First-principles data

We ran r²SCAN+rVV10 on Zr-doped 180° (010) domain wall (Zr on the Hf site) in the polar orthorhombic Pca2_1 phase of Hf0.5Zr0.5O2 (with the tetragonal pattern kept and the polar layers in register, cations ordered in planes that alternate along c, at -2% biaxial strain across the polar axis, charge 0, defect at (0, 0, 0) of the non-polar parent's cell, one defect per 53 Å² of wall, wall moving with oxygen staying in its cation tetrahedron) (remark: not checked against measurements; corrected for a drift in the clean cell's energy) and found that its Eb (wall step through the defect, easier direction) is 0.116 eV, its Ea for the wall step through the defect, harder direction is 0.167 eV, its Ea for domain-wall motion past the defect (overall, easy direction) is 0.192 eV and its overall activation energy for the domain wall to cross the defect, harder direction is 0.202 eV.